DFT results

Calculations on the gas-phase oxidative addition Ru(Me-amd)2(CO) + SiH2Cl2 → Ru(Me-amd)2(SiH2Cl)Cl(CO) (Me-amd: N,N'-dimethylacetamidinate) with ωB97X-D3(BJ) (remark: a species has a lower, rearranged form; the bond is only partly broken in the product) yield a charge on the ruthenium centre in the product by Hirshfeld partitioning of 0.44 e.